Simulation summary

When Al substituting for Mn in RbMnI3 (P63/mmc) (1 in 6) is calculated with PBEsol+DMFT, the largest paramagnetic-state d-shell local moment at long times is 4.871 Bohr magnetons and the max. d-shell μ_inst is 4.884 Bohr magnetons. When cobalt-site zinc (Zn_Co) (4-fold site) in tetragonal Co2P2Y (P4/nmm, tetragonal) (1 in 16) is calculated with PBEsol+DMFT, the largest paramagnetic-state d-shell local moment at long times is 0.338 Bohr magnetons and the max. d-shell μ_inst is 1.420 Bohr magnetons. When NbIrCo4 (F-43m) is calculated with PBEsol+DMFT, the largest paramagnetic-state d-shell local moment at long times is 0.617 Bohr magnetons and the max. d-shell μ_inst is 1.739 Bohr magnetons. We ran PBEsol+DMFT on the (11-20) surface of TaCrB4 (P6/mmm) (6.1 Å film) and found that its largest paramagnetic-state d-shell local moment at long times is 0.358 Bohr magnetons, its max. d-shell μ_inst is 1.931 Bohr magnetons and its quasiparticle mass enhancement is 1.161. We ran PBEsol+DMFT on the (11-20) surface plane of trigonal BaBiO6Rh (P312, trigonal) (10.8 Å film) and found that its largest paramagnetic-state d-shell local moment at long times is 0.715 Bohr magnetons and its max. d-shell μ_inst is 1.548 Bohr magnetons. When monoclinic Cu2MnZn6 (C2/m, monoclinic) is calculated with PBEsol+DMFT (remark: not the ground state), the largest paramagnetic-state d-shell local moment at long times is 3.079 Bohr magnetons and the max. d-shell μ_inst is 3.272 Bohr magnetons. When Sb substituting for Mn (site 1 of 2) in MgCuMn3O8 (C2/m) (1 in 6) is calculated with PBEsol+DMFT, the largest paramagnetic-state d-shell local moment at long times is 3.915 Bohr magnetons and the max. d-shell μ_inst is 3.996 Bohr magnetons. We ran PBEsol+DMFT on monoclinic AsMnS4 (C2/m, monoclinic) and found that its largest paramagnetic-state d-shell local moment at long times is 2.418 Bohr magnetons and its max. d-shell μ_inst is 2.813 Bohr magnetons. We ran PBEsol+DMFT on trigonal AgPdS4V2 (P-3m1, trigonal) and found that its largest paramagnetic-state d-shell local moment at long times is 0.212 Bohr magnetons and its max. d-shell μ_inst is 1.815 Bohr magnetons. We ran PBEsol+DMFT on tetragonal Co2InIr2Ti2Zn (P-4m2, tetragonal) and found that its largest paramagnetic-state d-shell local moment at long times is 0.478 Bohr magnetons and its max. d-shell μ_inst is 1.562 Bohr magnetons. When B19 AuTi is calculated with PBEsol+DMFT, the largest paramagnetic-state d-shell local moment at long times is 0.578 Bohr magnetons, the max. d-shell μ_inst is 1.742 Bohr magnetons and the quasiparticle mass enhancement is 1.616. We ran PBEsol+DMFT on cubic CaF6Mn (Fm-3m, cubic) and found that its largest paramagnetic-state d-shell local moment at long times is 2.952 Bohr magnetons and its max. d-shell μ_inst is 3.100 Bohr magnetons. We ran PBEsol+DMFT on a neutral H interstitial in H6Cu3NiO6Cl2 (R-3m) (36-atom cell) and found that its largest paramagnetic-state d-shell local moment at long times is 1.852 Bohr magnetons and its max. d-shell μ_inst is 1.889 Bohr magnetons. When the (110) surface of Hf4ZrCo5 (P4/mmm) (6.6 Å film) is calculated with PBEsol+DMFT, the largest paramagnetic-state d-shell local moment at long times is 0.298 Bohr magnetons, the max. d-shell μ_inst is 1.482 Bohr magnetons and the quasiparticle mass enhancement is 1.316. When Sr2Ni2Sb2N (P-1) is calculated with PBEsol+DMFT, the largest paramagnetic-state d-shell local moment at long times is 0.104 Bohr magnetons, the max. d-shell μ_inst is 1.052 Bohr magnetons and the quasiparticle mass enhancement is 1.262. When a sheet of TiTe2 (R-3m) (1 layer) is calculated with PBEsol+DMFT, the largest paramagnetic-state d-shell local moment at long times is 0.125 Bohr magnetons, the max. d-shell μ_inst is 1.531 Bohr magnetons and the quasiparticle mass enhancement is 1.163.